Calculated properties

With r²SCAN, we obtain for Mg2Pt3Si2 [R3m, rhombohedral] an unscreened intraband plasma energy of 5.00 eV, a minimum unscreened ħω_p over polarizations of 4.50 eV, an energy of the lowest plasmon mode of 18.47 eV, a plasmonic figure of merit −ε′/ε″ at 633 nm of 0.43, a fraction of incident sunlight absorbed by an opaque specimen of 40 % and a luminous transmittance of a 10 nm thick film of 36 %.